First-principles data

Formula	Symmetry	Case	Method	Average surface formation energy [J/m²]	Average tensile surface stress (τ11 + τ22)/2 [N/m]
Ca3Tl	Fm-3m	(111) surface, ending in half a plane of Ca over Ca and Ca and, on the other side, ending in half a plane of Ca over Tl	DFT (r2SCAN)	0.43	1.6
FeCr2Te4	C2/m	(001) surface, ending in Te over Fe and, on the other side, ending in Cr over Te	DFT (r2SCAN)	0.69	0.9